First-principles data

Q: What does DFT-r2SCAN give for rhombohedral Cd6SnS3Se4 (space group R3m, No. 160)?
A: The volume is 22.4 Å³/atom.